First-principles data

According to r2SCAN meta-GGA, LaRu2Sn2 [P4/nmm] has a density of 8.71 g/cc, an energy relative to competing phases of 84 meV atom⁻¹, a cohesive energy per atom of 4.97 eV atom⁻¹ and a density of states at the Fermi level of 0.70 per eV per atom.

At the r2SCAN meta-GGA level, TlYTe2 [R-3m] shows a density of 6.51 g/cc, an energy relative to competing phases of -58 meV atom⁻¹ and a cohesive energy per atom of 3.95 eV atom⁻¹. Measurements on it find a density of 6.49 g/cm³ (α-NaFeO2 type, X-ray density).

According to r²SCAN+rVV10, CsHgGaTe3 [C2/c] has a density of 5.74 g/cc, an energy relative to competing phases of 6 meV atom⁻¹ and a cohesive energy per atom of 2.64 eV atom⁻¹.

At the r2SCAN meta-GGA level, CdTe2 [Pnnm, no. 58] shows a density of 6.28 g/cc, an energy relative to competing phases of 102 meV atom⁻¹ and a cohesive energy per atom of 2.15 eV atom⁻¹.

At the r2SCAN meta-GGA level, TiSiO4 [I41/amd, no. 141] (spin polarization neglected) shows a density of 4.00 g/cc and a cohesive energy per atom of 6.51 eV atom⁻¹.

At the r²SCAN+U level, AgPb2Ni2V3O12 [I41/acd, no. 142] shows a density of 6.39 g/cc and an energy relative to competing phases of 10 meV atom⁻¹.

According to r2SCAN meta-GGA, ReTcB4 [Pmmn, no. 59] has a density of 10.04 g/cc, an energy relative to competing phases of -3 meV atom⁻¹, a cohesive energy per atom of 6.90 eV atom⁻¹ and a density of states at the Fermi level of 0.21 per eV per atom.

At the r²SCAN+rVV10 level, Ga2PSe [P-3m1, no. 164] shows a density of 4.61 g/cc, an energy relative to competing phases of 30 meV atom⁻¹ and a cohesive energy per atom of 3.64 eV atom⁻¹.

At the r2SCAN meta-GGA level, cubic ZnS shows a density of 4.13 g/cc, an energy relative to competing phases of -599 meV atom⁻¹ and a cohesive energy per atom of 3.19 eV atom⁻¹. Experiment gives ZnS (F-43m) a density of 4.08 g/cm³ (cubic) and a cohesive energy of 3.17 eV per atom (β, 298 K).

At the r²SCAN+rVV10 level, Zn3CoTe4 [P-43m, no. 215] shows a density of 5.75 g/cc, an energy relative to competing phases of 55 meV atom⁻¹ and a cohesive energy per atom of 2.89 eV atom⁻¹.

At the r2SCAN meta-GGA level, CuBe4Al [F-43m, no. 216] shows a density of 3.69 g/cc, an energy relative to competing phases of 6 meV atom⁻¹, a cohesive energy per atom of 3.87 eV atom⁻¹ and a density of states at the Fermi level of 0.12 per eV per atom.

According to r2SCAN meta-GGA, Ba5Hg2C [I4/mmm, no. 139] has a density of 5.84 g/cc, an energy relative to competing phases of 277 meV atom⁻¹, a cohesive energy per atom of 2.42 eV atom⁻¹ and a density of states at the Fermi level of 0.87 per eV per atom.

At the r2SCAN meta-GGA level, Na2CaMg3Al2S8 [P1, no. 1] shows a density of 2.06 g/cc, an energy relative to competing phases of 53 meV atom⁻¹ and a cohesive energy per atom of 4.10 eV atom⁻¹.

According to r2SCAN meta-GGA, Ti3Mo4C7 [R3, no. 146] has a density of 7.12 g/cc, an energy relative to competing phases of 149 meV atom⁻¹, a cohesive energy per atom of 6.84 eV atom⁻¹ and a density of states at the Fermi level of 0.43 per eV per atom.

At the r2SCAN meta-GGA level, Cd2Se3S [P21, no. 4] shows a density of 5.71 g/cc, an energy relative to competing phases of 63 meV atom⁻¹ and a cohesive energy per atom of 2.57 eV atom⁻¹.

At the r2SCAN meta-GGA level, Lu2ScGaO6 [P21/c, no. 14] shows a density of 8.26 g/cc, an energy relative to competing phases of 43 meV atom⁻¹ and a cohesive energy per atom of 6.65 eV atom⁻¹.

According to r2SCAN meta-GGA, Ca4HfN4 [P-1, no. 2] has a density of 4.34 g/cc, an energy relative to competing phases of -16 meV atom⁻¹ and a cohesive energy per atom of 5.11 eV atom⁻¹.

At the r2SCAN meta-GGA level, CuAuB2Se4 [I-4, no. 82] shows a density of 6.90 g/cc, an energy relative to competing phases of 146 meV atom⁻¹ and a cohesive energy per atom of 3.79 eV atom⁻¹.

At the r2SCAN meta-GGA level, Sr2Ca2Dy2NiAl2O11 [C2/m] shows a density of 5.83 g/cc and an energy relative to competing phases of 132 meV atom⁻¹.

At the r2SCAN meta-GGA level, normal spinel Mg2SnO4 [Fd-3m] shows a density of 4.88 g/cc, an energy relative to competing phases of 37 meV atom⁻¹ and a cohesive energy per atom of 5.05 eV atom⁻¹. Measurements on Mg2SnO4 (Fd-3m) find a density of 4.864 g/cm³ (spinel, X-ray density).

According to r2SCAN meta-GGA, paratellurite (TeO2) has a density of 5.86 g/cc, an energy relative to competing phases of -63 meV atom⁻¹ and a cohesive energy per atom of 3.71 eV atom⁻¹. Experimentally, TeO2 (P41212) has a density of 6 g/cm³ (paratellurite, 293 K) and a cohesive energy of 3.57 eV per atom (heats of formation).

According to r2SCAN meta-GGA, PbIn2S4 [Pnma] has a density of 5.93 g/cc, an energy relative to competing phases of -4 meV atom⁻¹ and a cohesive energy per atom of 3.52 eV atom⁻¹. Experiment gives PbIn2S4 (monoclinic) a density of 5.23 g/cm³ (calculated from X-ray cell).

According to r2SCAN meta-GGA, YSi2 [P6/mmm] has a density of 4.21 g/cc, an energy relative to competing phases of 98 meV atom⁻¹, a cohesive energy per atom of 5.04 eV atom⁻¹ and a density of states at the Fermi level of 0.60 per eV per atom. Experimentally, it has a density of 4.265 g/cm³ (hexagonal, X-ray).

At the r²SCAN+rVV10 level, SnO [Pca21, no. 29] shows a density of 5.88 g/cc and a cohesive energy per atom of 4.56 eV atom⁻¹. In experiments on SnO (P4/nmm), the cohesive energy is 837.1 kJ/mol, or 4.338 eV per atom (standard enthalpy of atomisation at 298 K). In experiments on SnO (tetragonal, P4/nmm), the density is 6.45 g/cm³ (298 K).